Computed values

We ran r²SCAN on HSE06 geometries on a defect pair of Al-site Ca and the Cu interstitial in alpha-aluminum oxide (charge +2, spin 1, about C1 symmetry, nucleus: Cu with 6 O at 1.87 to 1.92 Å and 1 Al at 2.27 Å, part of the defect and with the most spin) (remark: not checked against measurements) and found that its copper-63 quadrupolar coupling constant is 12.4 MHz.